Task: estimate the CHGNet 0.3.0 (machine-learned potential) result for tetragonal CsSrH2F [#123] (under biaxial strain of +2% in the (001) plane).
Answer: energy relative to the unstrained cell 2.343 meV/atom and mean in-plane stress, positive in tension 0.861 GPa

Task: estimate the PET-OMat-S (machine-learned potential) result for cubic rubidium hexafluorotantalate [#225] (ε_[001] = +2%, uniaxial).
Answer: energy relative to the unstrained cell 1.023 meV/atom and uniaxial stress, positive in tension 0.579 GPa

Q: What does r²SCAN+rVV10+SOC give for cubic Ba2LuPO6 [#225] (under biaxial strain of -0.8% in the (001) plane)?
A: The energy relative to the unstrained cell is 1.689 meV/atom and the mean in-plane stress, positive in tension is -2.750 GPa.

Task: estimate the r²SCAN+D3(BJ) result for HfZrSnSe6 [P312] (-1% biaxial strain in the (0001) plane).
Answer: energy relative to the unstrained cell 2.153 meV/atom and mean in-plane stress, positive in tension -1.352 GPa

Task: estimate the SevenNet-0 (machine-learned potential) result for monoclinic CaGe2O5 (under biaxial strain of -2% in the (001) plane).
Answer: energy relative to the unstrained cell 7.068 meV/atom and mean in-plane stress, positive in tension -4.924 GPa

Task: estimate the optB88-vdW result for wurtzite AlN [P63mc] (+1.12% shear strain between [0001] and [11-20]).
Answer: energy relative to the unstrained cell 0.483 meV/atom and shear stress 1.313 GPa

Task: estimate the optPBE-vdW result for YSc2InN4 [Pmm2] (+2% biaxial strain in the (010) plane, other dimensions held).
Answer: energy relative to the unstrained cell 11.96 meV/atom and mean in-plane stress, positive in tension 7.214 GPa

Q: What does r2SCAN meta-GGA give for InGa3AlSb5 [R3m] (+1% biaxial strain in the (0001) plane)?
A: The energy relative to the unstrained cell is 2.097 meV/atom and the mean in-plane stress, positive in tension is 1.087 GPa.

Task: estimate the DFT (PBEsol) result for cubic gallium(III) nitride (under biaxial strain of +1.2% in the (110) plane).
Answer: energy relative to the unstrained cell 3.982 meV/atom and mean in-plane stress, positive in tension 4.757 GPa

Task: estimate the r²SCAN+D3(BJ) result for Hf2SnSSe5 [P3m1] (+1.6% uniaxial strain along [11-20]).
Answer: energy relative to the unstrained cell 2.313 meV/atom and uniaxial stress, positive in tension 1.812 GPa

Q: What does r2SCAN meta-GGA give for tetragonal Ba2LaNbO6 [#87] (ε_[100] = +0.8%, uniaxial)?
A: The energy relative to the unstrained cell is 0.406 meV/atom and the uniaxial stress, positive in tension is 1.000 GPa.

Task: estimate the SevenNet-0 (machine-learned potential) result for orthorhombic HfTaNbC3 [#44] (ε_[100] = -1.5%, uniaxial).
Answer: energy relative to the unstrained cell 2.553 meV/atom and uniaxial stress, positive in tension -4.649 GPa